First-principles data

[LAK on r2SCAN geometries] amorphous In-Zn oxide (In:Zn = 5:1), In atom (neighbours O at 2.10, 2.16, 2.18, 2.25 and 2.61 Å; H at 1.91 Å; nearest metal In at 3.11 Å; 1.91 Å from the defect) at an O vacancy holding one H (charge +1; as H on metal; the missing O was bonded to 3 In; nearest metals In at 2.1 Å, In at 2.3 Å, In at 2.5 Å, In at 3.1 Å and In at 3.2 Å) (remark: such values missed their lab check, which had only other elements; a learned potential made the glass): quadrupole coupling C_Q of ¹¹⁵In = -197 MHz, field-gradient asymmetry η = 0.30
[scalar-relativistic MP2] isolated neutral Co–Pd diatomic system, lowest electronic state found, relative to the separated-atom limit (remark: not checked against measurements; less sure, as one determinant describes the pair poorly): interaction energy (1.5 Å apart) = 9.922 eV, interaction energy (1.6 Å apart) = 5.687 eV